1. Al₅N₂PSb₂ (Cm): PBEsol (remark: doubtful) ΔE_mix vs. Imm2 Al₅N₂P₃ and Imm2 Al₅N₂Sb₃ 26.40 meV per atom